At the dielectric-dependent r2SCAN hybrid on r2SCAN geometries level, Ta on Si's site at the Frank partial of interstitial type in Si [Fd-3m] (Burgers vector 1/3⟨111⟩, line along ⟨110⟩, fault plane (111), core structure: 5/7 ring, with every atom fourfold, one defect per 15.4 Å of line) (remark: the same calculation in r2SCAN missed its lab check) shows a binding energy to the dislocation in charge state 0 (positive = attractive) of 2.14 eV.

According to HSE06 on r2SCAN geometries, the C vacancy at the C core of the 30° Shockley partial in SiC [F-43m] (Burgers vector 1/6⟨112⟩, line along ⟨110⟩, glide plane (111), core structure: glide set, with its core atoms paired along the line, one defect per 12.3 Å of line) (remark: the same calculation in r2SCAN missed its lab check in Si) has a segregation energy to the dislocation with EF at VBM + 0.53 eV, sign chosen so that positive means attraction of 1.79 eV and a segregation energy to the dislocation with EF at VBM + 2.23 eV, sign chosen so that positive means attraction of 3.56 eV.